Calculated properties

Hf5Se6Te4 (space group Cm); vdW-DF2; density of electronic states g(E) within roughly 0.4 eV on either side of the Fermi level 0.178 states/eV per atom
ZnIn$_{2}$SnO$_{6}$ (space group R3, no. 146), substitutional Sb on the Sn site (Sb$_{\mathrm{Sn}}$), 1/7 substitution; DFT-HSE06; calculated largest eigenvalue gap in the neighborhood of the Fermi level 2.742 eV; calculated ε(lowest unoccupied) − ε(highest occupied) 0.000 eV
HfZrS$_{3}$Te (space group P-3m1, no. 164), neutral S monovacancy (V$_{\mathrm{S}}$) (site 2 of 3), supercell of 36 atoms; HSE06+D3(BJ); density of electronic states g(E) within roughly 0.4 eV on either side of the Fermi level 0.298 states/eV per atom
AlB$_{2}$PAs$_{2}$ (space group Imm2, no. 44), (100) surface, 7.0 Å thin film; HLE17; calculated band-gap energy 1.2 eV
BaMn2Al9 (space group P6/mmm); DFT-r2SCAN (remark: doubtful); B$_{0}$ 71 GPa
NiAu$_{5}$Cu$_{6}$ (space group Cmmm, no. 65); DFT-PBEsol; calculated band-gap energy 0.0 eV
ordered Sn$_{0.25}$Ge$_{0.375}$Si$_{0.375}$ (space group Amm2, no. 38), neutral H at an interstitial site (H$_{\mathrm{i}}$), supercell of 32 atoms; TM (remark: doubtful); net magnetic moment of the simulation cell (spin only) 0.334 μ_B; largest atomic spin magnetic moment 0.054 μ_B
NbCo4Ni (space group F-43m); DFT-r2SCAN; lattice constant a 6.601 Å